InSnCrF6 [P3], isolated sheet, 1L by MS1 (remark: doubtful) => VBM depth below vacuum 7.91 eV
HfZr2Zn3 [P4/mmm], (101) surface, 12.4 Å film by PET-OMat-S (machine-learned potential) => γ_surf 1.65 J m⁻²